Simulation summary

compound & case & functional & remark & thickness coupling coefficient kt² [%] \\
\hline
wurtzite-type Al0.67Sc0.33N with boron substituted on 12.5% of the cation sites & stress-free, one quasi-random Al26Sc16B6N48 cell & DFT-r2SCAN & the same calculation in r2SCAN+rVV10 missed its lab check & 15.4 \\
Zn and Hf co-doped wurtzite Al0.67Sc0.33N (2.08% and 2.08% of cation sites, respectively) & stress-free, one quasi-random Al30Sc16HfZnN48 cell & DFT-PBEsol & the same calculation in r2SCAN+rVV10 missed its lab check & 25.6 \\
Ca and Ti co-doped wurtzite AlN (8.33% and 8.33% of cation sites, respectively) & (0001) film at 0% biaxial strain, one quasi-random Al40Ca4Ti4N48 cell & r2SCAN+rVV10 & this method missed its lab check & 8.6 \\
wurtzite AlN with Lu on 25% of the cation sites & stress-free, one quasi-random Al36Lu12N48 cell & DFT-r2SCAN & the same calculation in r2SCAN+rVV10 missed its lab check & 12.4 \\
wurtzite-type GaN with lutetium substituted on 16.7% of the cation sites & (0001) film at 0% biaxial strain, one quasi-random Ga40Lu8N48 cell & DFT-r2SCAN & not checked against measurements & 4.4 \\
wurtzite GaN with Mg on 8.33% of the cation sites and Ge on 8.33% of the cation sites & stress-free, one quasi-random Ga40Mg4Ge4N48 cell & DFT (LDA) & not checked against measurements & 2.0 \\
wurtzite Ga0.75Sc0.25N with B on 16.7% of the cation sites & stress-free, one quasi-random Ga28Sc12B8N48 cell & DFT-HSE06 & not checked against measurements & 6.3 \\
wurtzite-type Al0.75Sc0.25N with boron substituted on 8.33% of the cation sites & (0001) film at -1% biaxial strain, one quasi-random Al32Sc12B4N48 cell & DFT (LDA) & the same calculation in r2SCAN+rVV10 missed its lab check & 15.4 \\